Calculated properties

Q: What does r²SCAN give for ordered MgSe0.5S2.5 (C2/c)?
A: The density is 2.895 g/cm³, the mean distance to the nearest neighbour is 2.338 Å, the lattice constant a is 12.12 Å, the lattice constant b is 6.460 Å, the lattice constant c is 8.662 Å and the β of the conventional cell is 103.1 °.

Task: estimate the HSE06 result for Cu2AgAuGa4O8 (C2/m).
Answer: density 7.565 g/cm³, mean distance to the nearest neighbour 1.950 Å, lattice constant a 10.34 Å, lattice constant b 5.985 Å, lattice constant c 6.879 Å and β of the conventional cell 120.1 °